Simulation summary

At the TASK level, interstitial O near the interface of amorphous HfO2 on amorphous InGaZn4O7 (1.0 Å into the amorphous InGaZn4O7 from interface 2, bonded to 2 O at charge +2, bonded to 2 Hf + 1 Zn at charge -2) (remark: one site in one model; shallow levels aren't counted; includes a wider rearrangement of the stack; the defect moves or rebonds away from this site; its depth differs with its charge) shows an energetically favored charge state with the Fermi level at the top of the valence band of amorphous InGaZn₄O₇ of 2 e and an equilibrium charge state at EF = EC in a-InGaZn₄O₇ of -2 e. According to HISS, Zn-site W with added H close to the a-Al₂O₃/a-InGaZn₄O₇ interface (a-Al₂O₃ side of interface 1, d = 0.0 Å) (remark: one site in one model; shallow levels aren't counted; the passivant doesn't stay bonded at the defect; includes a wider rearrangement of the stack; its depth differs with its charge) has an energetically favored charge state with the Fermi level at the top of the valence band of amorphous InGaZn₄O₇ of 5 e and an equilibrium charge state at EF = EC in a-InGaZn₄O₇ of 2 e.